We ran r²SCAN+rVV10 on a free-standing (111) film of 8 cation layers cut from non-polar orthorhombic (Pbcn) Hf0.5Zr0.5O2 (indexed on a 4.9 × 5.7 × 5.2 Å cell, Hf and Zr in alternate planes, bare) (remark: not checked against measurements; it may have no barrier to the lower form; only metastable) and found that its average metal–oxygen bond distance for O bonded to 2 cations on the side with the higher vacuum level is 1.98 Å, its avg. O Bader charge (bound to 2 cations, higher-E_vac face) is -1.26 e, its average metal–oxygen bond distance for O bonded to 3 cations on the side with the higher vacuum level is 2.13 Å and its avg. O Bader charge (bound to 3 cations, higher-E_vac face) is -1.36 e.